Computed values

α-cristobalite SiO2(101) with 4.9 single silanols per nm², reaction O-H* + SbBr3 → O-SbBr2* + HBr (first ligand exchange), 1.63 nm² cell; transition-state theory on ωB97M-V//r2SCAN+rVV10 with a CCSD(T) cluster correction (remark: r2SCAN+rVV10 missed its lab check on barriers; a higher saddle may lie on the way; the products lie above the transition state); log10 of the rate constant of crossing the barrier in s⁻¹ (from the adsorbed state, 300 °C): 5.7; log10 of the rate constant of crossing the barrier in s⁻¹ (from the adsorbed state, 400 °C): 6.7